As measured, PtO2 (phase not stated) has a formation enthalpy of -133.3 kJ/mol, or -0.4605 eV/atom.
Q: What does r2SCAN+D4 give for α-PtO2 (P-3m1)?
A: The ΔH_f is -0.59 eV/atom.

Task: estimate the r2SCAN meta-GGA result for B4 Ca2 Co3 Ni3 (P6/mmm).
Answer: computed energy band gap 0.00 eV

Q: What does r2SCAN meta-GGA give for Zr2CS (P-6m2)?
A: The magnetization M is 0.00 μB/atom.

Q: What does r2SCAN+U give for F6 K2 Ni1 Pd1 (Fm-3m)?
A: The density is 4.19 g cm⁻³ and the decomposition energy ΔE_d (compound minus competing phases) is -2 meV atom⁻¹.

Task: estimate the r2SCAN meta-GGA result for Cr3 Cs2 Sb1 Te2 (Amm2).
Answer: ΔH_f -0.53 eV/atom

Q: What does r2SCAN+rVV10 give for Cs1 N1 O2 (Cmcm)?
A: The incompressibility is 22 GPa.

Q: What does GGA-PBE give for LiGdO2 (P21/c)?
A: The V/N is 11.7 Å³/atom.

Q: What does HSE06 hybrid DFT give for Sr2FeH5 (I4/mmm)?
A: The computed energy band gap is 0.00 eV.

Task: estimate the r2SCAN meta-GGA result for Ba2 Cr1 Nb1 O6 (R-3m) (remark: the crystal is unstable).
Answer: decomposition energy per O2 released 8.64 eV per molecule

Q: What does r2SCAN meta-GGA give for Cd1 Mn6 O8 (Fm-3m)?
A: The V/N is 10.9 Å³/atom.

Q: What does r2SCAN+rVV10 give for C1 Cu1 Nb2 (P6_3/mmc)?
A: The density is 7.84 g cm⁻³, the decomposition energy ΔE_d (compound minus competing phases) is 207 meV atom⁻¹, the cohesive energy per atom is 6.59 eV/atom and the DOS(E_F) is 0.64 per eV per atom.

Q: What does r2SCAN+D4 give for ScGaTe3 (P3m1)?
A: The V/N is 31.1 Å³/atom.